Calculated properties

compound, space group, system, method, "binding energy E_b (Fermi level at the valence band maximum, positive = bound) [eV]", "binding energy E_b (Fermi level in the middle of the gap, positive = bound) [eV]"
β-Si3N4, P63/m, O on N's site next to Si on N's site, HSE06, -0.90, 0.04